DFT results

When gaseous CrO2Cl(NH2) (name: amidochlorodioxochromium) is calculated with ωB97X-D3(BJ), the O-Cr-O angle is 112 degrees.